DFT results

## Zn8S5Se3 [P3m1]
GLLB-SC results
hole mass (harmonic mean over directions): 0.459 m_e

## Y2GaAlN4 [Cm]
PBEsol results
hole mass (harmonic mean over directions): 3.212 m_e

## HfSn2SiO8 [Pmmm, orthorhombic]
PBE results
hole mass (harmonic mean over directions): 2.184 m_e

## Cs2TlBiBr6 [Fm-3m], -2.4% biaxial strain in the (001) plane
revPBE results
hole mass (harmonic mean over directions): 0.153 m_e

## Pb4SnSe4Te [R3m, rhombohedral]
rev-vdW-DF2 results
remark: doubtful: the gap is so narrow that the bands may be inverted
hole mass (harmonic mean over directions): 0.102 m_e

## ordered Ga0.75Al0.25As0.25P0.5Sb0.25 [Aem2, orthorhombic]
PBEsol results
hole mass (harmonic mean over directions): 0.289 m_e
energy relative to the Pmm2 order: -13.25 meV/atom

## Ba2TiSnO6 [P4/mmm, tetragonal], (110)-plane biaxial strain: -2%
SCAN results
remark: doubtful
hole mass (harmonic mean over directions): 1.159 m_e

## matlockite-type BaFCl [P4/nmm, tetragonal], under 1.5 GPa pressure
r2SCAN+D4 results
hole mass (harmonic mean over directions): 1.488 m_e